Calculated properties

monoclinic SnSr$_2$F$_8$ (C2/m, No. 12) was studied in DD-r²SCANH, where its onset of the high-absorption region (α ≥ 10/μm) equals 11.87 eV, its reflectance at 589 nm equals 2.245 %, its refractive index n (λ = 589 nm) equals 1.353, its k (589 nm) equals 0.000, its refractive index n (λ = 193 nm) equals 1.388 and its k (193 nm) equals 0.000.